- layered hexagonal (held flat) Al0.67Sc0.33N with Y on 16.7% of the cation sites, clamped to the wurtzite phase's (0001) plane at +2% biaxial strain, one quasi-random Al24Sc16Y8N48 cell: r²SCAN (remark: the same calculation in HSE06 missed its lab check) calculated band gap (counting any defect levels) 1.38 eV
- AlN, nitrogen-site sulfur next to aluminum-site titanium, energetically preferred configuration in each charge state: DD-r²SCAN (remark: the pair may not be bound; not checked against measurements) lowest principal value of the defect elastic dipole, q = +2, Fermi energy at the valence-band maximum (expansion positive) 16.9 eV, median eigenvalue of P$_{ij}$ for q = +2 and E$_{F}$ = E$_{v}$ (positive = lattice expansion) 16.9 eV, largest principal elastic dipole component, q = +2, Fermi level referenced to and set at the VBM (positive sign for lattice dilation) 25.3 eV